Simulation summary

ordered AlSb0.5P0.5 (space group I-42d) by r2SCAN+rVV10 → calculated band gap Eg 1.46 eV
Sr2YTaO6 (space group I4/m) by r2SCAN → magnetic moment 0.00 μB/atom
MgScO(BO3) (space group Pmc2_1) by r2SCAN → calculated density 3.34 g/cm^3, energy relative to the most stable decomposition products 18 meV atom⁻¹, cohesive energy (E_coh) 6.53 eV/atom; vs observed: MgScO(BO3) (warwickite, Pnma): density = 3.325 g/cm³ (X-ray diffraction)
C6F8 (space group P2_1/c) by G₀W₀@r2SCAN → calculated lowest direct G₀W₀ quasiparticle gap including SOC 6.64 eV, calculated difference between the direct and fundamental band gaps (G0W0+SOC) 0.00 eV
Sr(SH)I (space group P21/m) by derived from diffusion Monte Carlo on cohesion (with LDA's fixed nodes) and from the RPA on formation and cohesion (on r2SCAN's orbitals) → cohesive energy missed by the RPA 0.12 eV/atom
CaHg8 (411) surface (space group I4/mmm) by r2SCAN → surface energy 0.36 J/m^2
Zn4Si2O7(OH)2 (space group Cm) by r2SCAN → calculated band gap Eg 3.77 eV
ZnIn2SnP4 (space group I-42m) by HSE06 → calculated minimum vertical gap between the valence and conduction bands 1.46 eV, calculated fundamental gap including spin–orbit effects 1.43 eV
ordered Sr0.75Ca0.25S (201) surface (space group Cmmm) by r2SCAN → VBM depth below vacuum 4.80 eV
MgMo2O5 (space group Cmcm) by r2SCAN → bulk modulus K 154 GPa
AgZnAl (space group P3m1) by r2SCAN → bulk modulus K 97 GPa
GdZnSn (space group P6_3/mmc) by r2SCAN → mean atomic volume 23.6 Å^3/atom